Computed values

Within GGA-PBEsol, substitutional Ti on Si sites at the (114)[1-10] symmetric tilt grain boundary of C11b-WSi2 (one solute atom per 0.82 nm²) (remark: not checked against measurements) is found to have a segregation energy at the most stable site, relative to a substitutional site in bulk WSi2 (negative = favorable segregation) of -1.45 eV.